First-principles data

BiSF(11-20) (space group P6₃mc), thickness t = 8.1 Å; hybrid DFT (HSE06); mean nearest-neighbour distance 2.273 Å; geometric slab thickness excluding atomic radii 6.085 Å; separation of the closest pair of atoms 2.103 Å
La₄As₂TeS(110) (space group Imma), thickness t = 15.3 Å; DFT (r2SCAN); mean nearest-neighbour distance 2.999 Å; geometric slab thickness excluding atomic radii 13.08 Å; separation of the closest pair of atoms 2.871 Å
ScPdSi(11-20) (space group P-6m2), thickness t = 8.4 Å; DFT (r2SCAN); mean nearest-neighbour distance 2.545 Å; geometric slab thickness excluding atomic radii 6.479 Å; separation of the closest pair of atoms 2.407 Å
ZrAu(101) (space group P4/nmm), thickness t = 12.2 Å; DFT (r2SCAN); mean nearest-neighbour distance 2.851 Å; geometric slab thickness excluding atomic radii 11.51 Å; separation of the closest pair of atoms 2.817 Å
YScAgZn(110) (space group F-43m), thickness t = 4.9 Å; DFT (r2SCAN); mean nearest-neighbour distance 2.811 Å; geometric slab thickness excluding atomic radii 3.135 Å; separation of the closest pair of atoms 2.754 Å
Ag₂HgGeS₃Se(010) (space group Cm), thickness t = 4.0 Å; hybrid DFT (HSE06); mean nearest-neighbour distance 2.272 Å; geometric slab thickness excluding atomic radii 3.909 Å; separation of the closest pair of atoms 2.122 Å
SnPtS₂Te₂(110) (space group Imm2), thickness t = 10.8 Å; DFT (r2SCAN); mean nearest-neighbour distance 2.502 Å; geometric slab thickness excluding atomic radii 9.121 Å; separation of the closest pair of atoms 2.307 Å
Nb₅Ga₃, (101) thin film, ≈11 Å thick, Nb → Ta substitution at the outermost Nb sites; DFT-PBEsol; mean nearest-neighbour distance 2.640 Å; distance between the outermost atomic planes 9.621 Å; distance from a substituent to the closest unsubstituted atom of the slab 2.636 Å
HfZr₂SiC₄(11-20) (space group P3m1), thickness t = 6.9 Å; hybrid DFT (HSE06); mean nearest-neighbour distance 2.011 Å; geometric slab thickness excluding atomic radii 5.385 Å; separation of the closest pair of atoms 1.801 Å
Ba₃O(110) (space group Cmme), thickness t = 9.0 Å; DFT (r2SCAN); mean nearest-neighbour distance 2.842 Å; geometric slab thickness excluding atomic radii 8.233 Å; separation of the closest pair of atoms 2.250 Å
RuB, (11-20) film, about 7 Å thick, with Fe for the outermost Ru; DFT-PBEsol; mean nearest-neighbour distance 1.973 Å; distance between the outermost atomic planes 5.442 Å; distance from a substituent to the closest unsubstituted atom of the slab 1.935 Å
Sc₅RuPd₄(110) (space group P4/mmm), thickness t = 4.6 Å; DFT (r2SCAN); mean nearest-neighbour distance 2.639 Å; geometric slab thickness excluding atomic radii 2.370 Å; separation of the closest pair of atoms 2.580 Å
Pt2Se3Te (space group P2/m), sheet, 1 layer; r²SCAN+rVV10; mean nearest-neighbour distance 2.534 Å; distance between the outermost atomic planes 8.539 Å; length of lattice vector a 3.771 Å; lattice parameter b 6.523 Å
GaAl₂P₃(110) (space group Cmc2₁), thickness t = 7.6 Å; hybrid DFT (HSE06); mean nearest-neighbour distance 2.312 Å; geometric slab thickness excluding atomic radii 7.091 Å; separation of the closest pair of atoms 2.263 Å
TaMoFe4, (10-10) film, about 8 Å thick, with Mn for the outermost Fe; DFT-PBEsol; mean nearest-neighbour distance 2.407 Å; distance between the outermost atomic planes 7.170 Å; distance from a substituent to the closest unsubstituted atom of the slab 2.439 Å
BaTaRhO₆(11-20) (space group P312), thickness t = 5.3 Å; DFT (r2SCAN); mean nearest-neighbour distance 1.922 Å; geometric slab thickness excluding atomic radii 5.042 Å; separation of the closest pair of atoms 1.766 Å
MgSc₂Ir, (110) thin film, slab thickness of about 9 Å, indexed in the ordered cell, Ir atoms nearest the surface replaced with Co; DFT-PBEsol; mean nearest-neighbour distance 2.693 Å; distance between the outermost atomic planes 6.830 Å; distance from a substituent to the closest unsubstituted atom of the slab 2.461 Å
Sn2AsTe (space group R-3m), (11-20) surface, 4.2 Å film; DFT (r2SCAN); mean nearest-neighbour distance 2.791 Å; geometric slab thickness excluding atomic radii 2.703 Å; separation of the closest pair of atoms 2.734 Å
TaSn₂(0001) (space group P6₂22), thickness t = 4.9 Å; DFT (r2SCAN); mean nearest-neighbour distance 2.822 Å; geometric slab thickness excluding atomic radii 2.932 Å; separation of the closest pair of atoms 2.822 Å
Y5Ir2 (space group C2/c), (001) surface, 3.5 Å film; DFT (r2SCAN); mean nearest-neighbour distance 2.697 Å; geometric slab thickness excluding atomic radii 3.278 Å; separation of the closest pair of atoms 2.662 Å
Ta₃Nb₄Rh, (110) thin film, ≈9 Å thick, Nb → V substitution at the outermost Nb sites; DFT-PBEsol; mean nearest-neighbour distance 2.615 Å; distance between the outermost atomic planes 6.640 Å; distance from a substituent to the closest unsubstituted atom of the slab 2.578 Å
Sc₄N₂Se₃(010) (space group C2/m), thickness t = 7.3 Å; hybrid DFT (HSE06); mean nearest-neighbour distance 2.201 Å; geometric slab thickness excluding atomic radii 6.142 Å; separation of the closest pair of atoms 1.934 Å
TaRuAu(110) (space group I4mm), thickness t = 7.0 Å; DFT (r2SCAN); mean nearest-neighbour distance 2.602 Å; geometric slab thickness excluding atomic radii 5.073 Å; separation of the closest pair of atoms 2.473 Å
Hf₃Zr₂S₉Te (space group Cm), isolated sheet, 1L; HSE06+D3; mean nearest-neighbour distance 2.554 Å; distance between the outermost atomic planes 3.468 Å; length of lattice vector a 3.670 Å; lattice parameter b 31.74 Å